First-principles data

Crystal & Case & Method & Remark & Result \\
\hline
O migration toward the Si-terminated (021) face of ZrSi2 from below & c < a < b, 4.9 O nm⁻² adsorbed layer with 3 atoms per cell, most weakly bound atom from its lowest-energy site at depth 2.58 to 5.16 Å to its lowest-energy site at depth 0 to 2.58 Å, other atoms of the layer left on the surface & RPBE + harmonic transition-state theory on rescaled rev-vdW-DF2 geometries and vibrations & not checked against measurements & log₁₀[k(200 °C)/s⁻¹] 7.7; log₁₀[k(300 °C)/s⁻¹] 8.6; log₁₀[k(400 °C)/s⁻¹] 9.2 \\
B migration toward the Si-terminated (011) face of PtSi from below & cell convention b < a < c, B, 1.3 nm⁻², most stable site with depth d ≤ 2.37 Å → most stable site on the surface & r2SCAN+rVV10 + harmonic transition-state theory on rescaled rev-vdW-DF2 geometries and vibrations & not checked against measurements; a host atom moved far off its site; a lower route may have been missed; the saddle leads to a state with a displaced host atom & log₁₀[k(200 °C)/s⁻¹] 5.2; log₁₀[k(300 °C)/s⁻¹] 6.6; log₁₀[k(400 °C)/s⁻¹] 7.6 \\
gas-phase reaction CH2CHNCCH2 → CH2CNH + C2H2 & - & transition-state theory on ωB97M-V//PBE0-D3(BJ) with Lindemann falloff & this method missed its lab check on main-group rates & log10(k_uni/s⁻¹) at 300 °C, 100 Pa N2 buffer gas -19.0 \\
inward diffusion of N at the Co/Si-terminated CoSi(100) surface & 1.3 N atoms/nm², from its most stable site on the surface to that up to 2.15 Å deep & rev-vdW-DF2 + harmonic transition-state theory & not checked against measurements & log₁₀[k(200 °C)/s⁻¹] -9.8; log₁₀[k(300 °C)/s⁻¹] -5.9; log₁₀[k(400 °C)/s⁻¹] -3.1 \\
outward diffusion of S at the Ta(110) surface & 1.6 S atoms/nm², from its most stable site up to 2.15 Å deep to that on the surface & BEEF-vdW + harmonic transition-state theory on rescaled rev-vdW-DF2 geometries and vibrations & not checked against measurements; a host atom moved far off its site; the saddle leads to a state with a displaced host atom & log₁₀[k(200 °C)/s⁻¹] 10.8; log₁₀[k(300 °C)/s⁻¹] 11.2; log₁₀[k(400 °C)/s⁻¹] 11.4 \\
outward diffusion of H at the TiN(100) surface & 1.4 H atoms/nm², from its most stable site 2.15 to 4.3 Å deep to that up to 2.15 Å deep, no tunneling & RPBE + harmonic transition-state theory on rescaled rev-vdW-DF2 geometries and vibrations & not checked against measurements & log₁₀[k(200 °C)/s⁻¹] 5.9; log₁₀[k(300 °C)/s⁻¹] 7.2; log₁₀[k(400 °C)/s⁻¹] 8.1 \\
N migration toward the Si-terminated (011) face of IrSi from below & axes b < a < c, N adlayer of 5.1 atoms/nm² (4 per cell), minimum-energy site ≤ 2.15 Å deep → minimum-energy surface site, for the most weakly bound atom with the rest left on the surface & RPBE + harmonic transition-state theory on rescaled rev-vdW-DF2 geometries and vibrations & not checked against measurements; the layer reconstructs the surface, and other reconstructions may be lower; a whole plane shifted sideways, so it may depend on the slab's size; metastable, as a structure with another adatom moved lies lower; the saddle leads to a state with another adatom moved & log₁₀[k(200 °C)/s⁻¹] -1.5; log₁₀[k(300 °C)/s⁻¹] 1.1; log₁₀[k(400 °C)/s⁻¹] 2.9 \\
a-Hf2Si2O5N2 & reaction Si-N + HCl → Si-Cl + H-N of one molecule with one Si-N bond, one 1.7 Å bond picked for low TS energy, with 3 O and 1 N on the attacked Si and 2 Si and 2 Hf on the leaving N, whose other bonds make 88°, 121° and 142° with the reacting bond & transition-state theory on r2SCAN+rVV10 & not checked against measurements; a learned potential made the glass; may be several orders of magnitude too high; the search is unsure in glasses with a metal; the highest of 2 saddles; includes the molecule's move from another atom, where it may react more easily; the attacked bond doesn't fully break; no tunnelling or back reaction & decadic logarithm of the rate coefficient in s⁻¹ for a molecule in the site neighbouring the bond at 25 °C 4.0 \\
outward diffusion of N at the W(110) surface & the most weakly bound atom of an adsorbed layer of 10.5 N atoms/nm² (6 per cell), with the others left on the surface, from its most stable site 2.15 to 4.3 Å deep to that up to 2.15 Å deep & rev-vdW-DF2 + harmonic transition-state theory & not checked against measurements & log₁₀[k(200 °C)/s⁻¹] -0.2; log₁₀[k(300 °C)/s⁻¹] 2.1; log₁₀[k(400 °C)/s⁻¹] 3.7 \\
amorphous sp²-bonded BN & reaction B-N + H2S → B-SH + H-N of one molecule with one B-N bond, at one 1.42 Å bond picked as typical, with the attacked B bonded to 3 N, and the leaving N to 3 B at angles of 102° and 115° to the bond & transition-state theory on r2SCAN+rVV10 & not checked against measurements; the glass is a bond-switching model; may be several orders of magnitude too high; the attacked bond doesn't fully break; no tunnelling or back reaction & decadic logarithm of the rate coefficient in s⁻¹ for a molecule in the site neighbouring the bond at 25 °C -16.5; log10 of the number of reactions per bond per second at 25 °C when equilibrated with the gas at 1 bar -26.6 \\
outward hopping of atomic H at the Mo(110) facet & re-emergence of the weakest-bound H (10.7 nm⁻², 6/cell) from the most stable site up to 2.15 Å under the surface to the most stable surface site, other adatoms remaining on top, no tunneling & RPBE + harmonic transition-state theory on rescaled rev-vdW-DF2 geometries and vibrations & not checked against measurements; rough, as the saddle is mainly a motion of other atoms; the saddle leads to a state with another adatom moved & log₁₀[k(200 °C)/s⁻¹] 13.0; log₁₀[k(300 °C)/s⁻¹] 13.1; log₁₀[k(400 °C)/s⁻¹] 13.1 \\
inward diffusion of O at the Ru(10-11) surface & the most weakly bound atom of an adsorbed layer of 4.5 O atoms/nm² (3 per cell), with the others left on the surface, from its most stable site up to 2.15 Å deep to that 2.15 to 4.3 Å deep & RPBE + harmonic transition-state theory on rescaled rev-vdW-DF2 geometries and vibrations & not checked against measurements & log₁₀[k(200 °C)/s⁻¹] -14.0; log₁₀[k(300 °C)/s⁻¹] -9.3; log₁₀[k(400 °C)/s⁻¹] -5.9 \\
inward migration of phosphorus at the Co/Si-terminated (110) surface of CoSi2 & 1.2 P/nm², most stable surface site → most stable subsurface site within the top 2.15 Å & RPBE + harmonic transition-state theory on rescaled rev-vdW-DF2 geometries and vibrations & not checked against measurements; the saddle leads to a state with a displaced host atom & log₁₀[k(200 °C)/s⁻¹] -23.7; log₁₀[k(300 °C)/s⁻¹] -17.3; log₁₀[k(400 °C)/s⁻¹] -12.9 \\
F migration toward the surface in the Si/Ti-terminated C54-TiSi2(131) slab & axes a < b < c, the most weakly bound atom of an adsorbed layer of 5.4 F atoms/nm² (4 per cell), with the others left on the surface, from its most stable site up to 2.15 Å deep to that on the surface & r2SCAN+rVV10 + harmonic transition-state theory on rescaled rev-vdW-DF2 geometries and vibrations & not checked against measurements; the saddle leads to a state with a displaced host atom & log₁₀[k(200 °C)/s⁻¹] 10.6; log₁₀[k(300 °C)/s⁻¹] 10.9; log₁₀[k(400 °C)/s⁻¹] 11.2 \\
inward diffusion of Cl at the Si-terminated hexagonal MoSi2(10-11) surface & 1.4 Cl atoms/nm², from its most stable site on the surface to that up to 2.15 Å deep & RPBE + harmonic transition-state theory on rescaled rev-vdW-DF2 geometries and vibrations & not checked against measurements; a lower route may have been missed; the saddle leads to a state with a displaced host atom & log₁₀[k(200 °C)/s⁻¹] -71.5; log₁₀[k(300 °C)/s⁻¹] -57.0; log₁₀[k(400 °C)/s⁻¹] -46.7 \\
C ingress at the Al-terminated (110) face of Al3Ti & 1.4 C/nm², most stable surface site → most stable subsurface site within the top 2.15 Å & RPBE + harmonic transition-state theory on rescaled rev-vdW-DF2 geometries and vibrations & not checked against measurements & log₁₀[k(200 °C)/s⁻¹] 7.4; log₁₀[k(300 °C)/s⁻¹] 8.4; log₁₀[k(400 °C)/s⁻¹] 9.1 \\
outward hopping of atomic N at the Cu(100) facet & 5.1 N/nm² adlayer (3 per cell), initial state: weakest-bound atom at its most stable site up to 2.15 Å deep, final state: at its most stable surface site, others adsorbed throughout & rev-vdW-DF2 + harmonic transition-state theory & not checked against measurements & log₁₀[k(200 °C)/s⁻¹] 7.9; log₁₀[k(300 °C)/s⁻¹] 8.8; log₁₀[k(400 °C)/s⁻¹] 9.4 \\
B in-diffusion at Si-terminated tetragonal WSi2(112) & 1.2 B nm⁻², initial state: lowest-energy site ≤ 2.15 Å deep, final state: lowest-energy site 2.15–4.3 Å deep & rev-vdW-DF2 + harmonic transition-state theory & not checked against measurements; a lower route may have been missed; the saddle leads to a state with a displaced host atom & log₁₀[k(200 °C)/s⁻¹] -0.2; log₁₀[k(300 °C)/s⁻¹] 2.1; log₁₀[k(400 °C)/s⁻¹] 3.7 \\
out-diffusion of N at the ferromagnetically ordered Co(0001) surface & 4.2 at./nm² of adsorbed N (2 per simulation cell), weakest-bound atom migrating from the deeper (2.15–4.3 Å) to the shallower (≤ 2.15 Å) subsurface region, most stable site in each, others as surface spectators & rev-vdW-DF2 + harmonic transition-state theory & not checked against measurements & log₁₀[k(200 °C)/s⁻¹] -2.5; log₁₀[k(300 °C)/s⁻¹] 0.2; log₁₀[k(400 °C)/s⁻¹] 2.1 \\
diffusion of F toward the bulk at the stepped Rh(211) surface & most weakly bound F adatom at a coverage of 5.6 atoms/nm² (4 per cell), the rest remaining adsorbed, from its most stable surface site to its most stable subsurface site within 2.15 Å of the surface & BEEF-vdW + harmonic transition-state theory on rescaled rev-vdW-DF2 geometries and vibrations & not checked against measurements; the saddle leads to a state with a displaced host atom & log₁₀[k(200 °C)/s⁻¹] -32.0; log₁₀[k(300 °C)/s⁻¹] -24.2; log₁₀[k(400 °C)/s⁻¹] -18.8 \\
outward hopping of atomic N at the Nb(110) facet & N coverage 1.6 nm⁻², lowest-energy subsurface site (depth ≤ 2.15 Å) → lowest-energy adsorption site & rev-vdW-DF2 + harmonic transition-state theory & this method missed its lab check & log₁₀[k(200 °C)/s⁻¹] 4.0; log₁₀[k(300 °C)/s⁻¹] 5.6; log₁₀[k(400 °C)/s⁻¹] 6.8 \\
outward Cl diffusion at NiSi(111) (Ni/Si termination) & axes b < a < c, 1.3 Cl atoms/nm², from its most stable site 2.15 to 4.3 Å deep to that on the surface & rev-vdW-DF2 + harmonic transition-state theory & not checked against measurements; a whole plane shifted sideways, so it may depend on the slab's size; metastable, as a structure with a displaced host atom lies over 1 eV lower; rough, as the saddle is mainly a motion of other atoms; the saddle leads to a state with a displaced host atom; almost no barrier, so only a formal rate & log₁₀[k(200 °C)/s⁻¹] 12.4; log₁₀[k(300 °C)/s⁻¹] 12.4; log₁₀[k(400 °C)/s⁻¹] 12.4 \\
inward migration of phosphorus at the Al/Ir-terminated (110) surface of IrAl & 2.0 P nm⁻², incorporation from the most stable surface site into the most stable subsurface site (2.15–4.3 Å deep) & rev-vdW-DF2 + harmonic transition-state theory & not checked against measurements; a whole plane shifted sideways, so it may depend on the slab's size; a lower route may have been missed; rough, as the saddle is mainly a motion of other atoms; the saddle leads to a state with a displaced host atom & log₁₀[k(200 °C)/s⁻¹] -51.6; log₁₀[k(300 °C)/s⁻¹] -40.4; log₁₀[k(400 °C)/s⁻¹] -32.5 \\
inward migration of boron at the Al/Co-terminated (110) surface of CoAl & 1.5 B/nm², most stable surface site → most stable subsurface site within the top 2.15 Å & rev-vdW-DF2 + harmonic transition-state theory & not checked against measurements & log₁₀[k(200 °C)/s⁻¹] -3.3; log₁₀[k(300 °C)/s⁻¹] -0.5; log₁₀[k(400 °C)/s⁻¹] 1.5 \\
a-Al2SiO5 & reaction Si-O + HCl → Si-Cl + H-O of one molecule with one Si-O bond, scission of a representative 1.63 Å bond, with 4 O around the attacked silicon and 2 Si subtending 137° at the leaving oxygen & transition-state theory on r2SCAN+rVV10 & not checked against measurements; a learned potential made the glass; other bonds change too; the search is unsure in glasses with a metal; no tunnelling or back reaction & decadic logarithm of the rate coefficient in s⁻¹ for a molecule in the site neighbouring the bond at 400 °C 0.6; decadic logarithm of the rate coefficient in s⁻¹ for a molecule in the site neighbouring the bond at 900 °C 5.4 \\
a-GeO2 & reaction Ge-O + CH3OH → Ge-OCH3 + H-O of one molecule with one Ge-O bond, scission of a representative 1.76 Å bond, with 4 O around the attacked germanium and 2 Ge subtending 126° at the leaving oxygen & transition-state theory on r2SCAN+rVV10 & not checked against measurements; a learned potential made the glass; may be several orders of magnitude too high; the attacked bond doesn't fully break; no tunnelling or back reaction & decadic logarithm of the rate coefficient in s⁻¹ for a molecule in the site neighbouring the bond at 25 °C -10.8; log10 of the number of reactions per bond per second at 25 °C when equilibrated with the gas at 1 bar -10.8 \\
outward C diffusion at TiSi(210) (Si/Ti termination) & axes b < c < a, 1.0 C atoms/nm², from its most stable site up to 2.15 Å deep to that on the surface & RPBE + harmonic transition-state theory on rescaled rev-vdW-DF2 geometries and vibrations & not checked against measurements; a host atom moved far off its site & log₁₀[k(200 °C)/s⁻¹] 4.9; log₁₀[k(300 °C)/s⁻¹] 6.2; log₁₀[k(400 °C)/s⁻¹] 7.2 \\
diffusion of subsurface P toward the stepped Ir(211) surface & P coverage 1.4 nm⁻², lowest-energy subsurface site (depth ≤ 2.15 Å) → lowest-energy adsorption site & r2SCAN+rVV10 + harmonic transition-state theory on rescaled rev-vdW-DF2 geometries and vibrations & not checked against measurements; a host atom moved far off its site; metastable, as a structure with a displaced host atom lies lower; the saddle leads to a state with a displaced host atom & log₁₀[k(200 °C)/s⁻¹] 10.9; log₁₀[k(300 °C)/s⁻¹] 11.3; log₁₀[k(400 °C)/s⁻¹] 11.5 \\
borophosphosilicate glass (BPSG) with 3 B and 2 P atoms per 14 Si atoms (Si28B6P4O75 cell) & reaction P=O + H2 → P(H)-OH of one molecule with one P=O bond, at one 1.46 Å bond picked for a low transition state, with the attacked P bonded to O at 1.46, O at 1.56, O at 1.57 and O at 1.58 Å, and the double bond's O to 1 P & transition-state theory on r2SCAN+rVV10 & not checked against measurements; the glass is a bond-switching model; other bonds change too; may be several orders of magnitude too high; the highest of 2 saddles; no tunnelling or back reaction & decadic logarithm of the rate coefficient in s⁻¹ for a molecule in the site neighbouring the bond at 25 °C -8.9; log10 of the number of reactions per bond per second at 25 °C when equilibrated with the gas at 1 bar -19.7 \\